Simulation summary

Task: estimate the PBE result for a (010) slab of cerussite (PbCO3) (slab thickness = 10.5 Å).
Answer: surface energy 0.3 J/m²

Q: What does PBEsol give for a (110) slab of InP (slab thickness = 16.9 Å) (remark: doubtful: it includes the strain energy of another functional's geometry)?
A: The surface energy is 0.7 J/m².
In experiments on the (110) surface of InP (F-43m), the surface energy is 0.86 J/m² (single crystal, (110) face, indentation bend fracture).